Computed values

Ba2Zn4Si3Ge (space group Amm2); hybrid DFT (HSE06); mean density of states in a window of roughly ±0.4 eV centred on EF 0.141 states/eV per atom
Fe3Cd (space group Pm-3n); optPBE-vdW; mean density of states in a window of roughly ±0.4 eV centred on EF 0.987 states/eV per atom; spin polarization near EF -59.62 %; largest single-site spin moment (m_max) 2.499 μ_B; E_MCA (positive: easy axis, negative: easy plane) 0.000 meV per atom; K_MCA (> 0 for an easy axis) 0.000 MJ/m³; orbital magnetic moment of the most magnetic element 0.065 μ_B
PtAuNiGa (space group P4/nmm), 1 + 1 superlattice; PBEsol+SOC; mean density of states in a window of roughly ±0.4 eV centred on EF 0.660 states/eV per atom
SrNiCuSi (space group P6_3mc); DFT-PBEsol; mean density of states in a window of roughly ±0.4 eV centred on EF 0.472 states/eV per atom
Fe2Co4ZnSi (space group P4/mmm), 1 + 1 superlattice; WC; mean density of states in a window of roughly ±0.4 eV centred on EF 0.522 states/eV per atom; spin polarization near EF -15.04 %; largest single-site spin moment (m_max) 2.747 μ_B
Co4ZrTiSi4 (space group P4/mmm), 1 + 1 superlattice; DFT-PBEsol; mean density of states in a window of roughly ±0.4 eV centred on EF 0.606 states/eV per atom
FePtCo2Pd8 (space group Pm); DFT-PBEsol (remark: doubtful); mean density of states in a window of roughly ±0.4 eV centred on EF 1.116 states/eV per atom; largest single-site spin moment (m_max) 3.206 μ_B
CdNiSn2N4 (space group P222_1), 2 + 2 superlattice; DFT-PBEsol; mean density of states in a window of roughly ±0.4 eV centred on EF 0.385 states/eV per atom; spin polarization near EF -31.24 %; largest single-site spin moment (m_max) 1.285 μ_B
Ag2In2SeSTe2 (space group R3m), 1 + 1 superlattice; DFT (LDA); mean density of states in a window of roughly ±0.4 eV centred on EF 0.318 states/eV per atom
NiGe2 (nickel digermanide) (space group Fm-3m); DFT (r2SCAN); mean density of states in a window of roughly ±0.4 eV centred on EF 0.346 states/eV per atom; G_Hill 36.05 GPa; modulus of elasticity (Hill average) 98.50 GPa; elastic stiffness c11 166.1 GPa; elastic stiffness c12 100.9 GPa; elastic stiffness c44 38.56 GPa
Zn2SiGeP4 (space group Pm), 1 + 1 superlattice; DFT-PBEsol; mean density of states in a window of roughly ±0.4 eV centred on EF 0.150 states/eV per atom
Mg4RhNiAuAg (space group P3m1), 3 + 3 superlattice; DFT-PBEsol; mean density of states in a window of roughly ±0.4 eV centred on EF 0.409 states/eV per atom